First-principles data

Calculations on a sheet of BiSbSeTe2 [P21/m] (2 layers) with PBE+D3(BJ) yield an ionisation energy of 4.97 eV.
Calculations on the (11-20) surface of LiAlS2 [R3m] (3.8 Å film) with DFT-PBE yield an ionisation energy of 6.44 eV.
Calculations on a sheet of ordered In0.5Ga0.5S0.5Se0.5 [#160] (N = 2 layers) with PBE+D4 (remark: doubtful) yield an ionisation energy of 5.96 eV.
Calculations on a sheet of GeSb2Se4 [#160] (1L nanosheet) with rev-vdW-DF2 (remark: doubtful) yield an ionisation energy of 5.83 eV.
Calculations on a (110) film of potassium chloride (thickness: approx. 11 Å) with DFT-PBE yield an ionisation energy of 5.77 eV.
With DFT-PBE, we obtain for a sheet of ordered PdTe0.5S1.5 (remark: doubtful) an ionisation energy of 5.11 eV.
With PBE+D4, we obtain for the (11-20) surface of InGaNSb [#156] (film 3.9 angstroms in thickness) an ionisation energy of 4.91 eV.
Calculations on the (100) surface of Ga3As2Sb [#119] (film 10.3 angstroms in thickness) with DFT-PBEsol yield an ionisation energy of 4.67 eV.